crystal  symmetry  functional  lattice thermal conductivity at 300 K from the Slack model [W/mK]
AlPt₂NaO₆  C2/m, no. 12  Slack's formula on r2SCAN+rVV10's elastic constants  3.3
NiRb₂P₂  Cmcm, no. 63  Slack's formula on r2SCAN's elastic constants  1.6
Ni₃TlRbS₄  Fmm2, no. 42  Slack's formula on r2SCAN+rVV10's elastic constants  0.7
Sn₂NaCs  P2₁/c, no. 14  Slack's formula on r2SCAN's elastic constants  0.3
SnMgCs₂  Cmcm, no. 63  Slack's formula on r2SCAN's elastic constants  0.4
U₃BaCs₄O₁₂  Im3̄, no. 204  Slack's formula on r2SCAN's elastic constants  5.4
RaNa₂Sb₂  I4/mmm, no. 139  Slack's formula on r2SCAN+rVV10's elastic constants  5.4
MoVKO₆  Cm, no. 8  Slack's formula on PBEsol's elastic constants  2.1
Al₂RbAsO₆  P3̄1m, no. 162  Slack's formula on r2SCAN+rVV10's elastic constants  2.4
Sr₂KCsCl₆  Immm, no. 71  Slack's formula on r2SCAN+rVV10's elastic constants  0.4
NaZnAs  P-6m2  Slack's formula on r2SCAN+rVV10's elastic constants  2.8
TlSe-type InTlS₂  -  Slack's formula on r2SCAN's elastic constants  0.9
Mg₃SiTe  P4/nmm, no. 129  Slack's formula on r2SCAN's elastic constants  3.3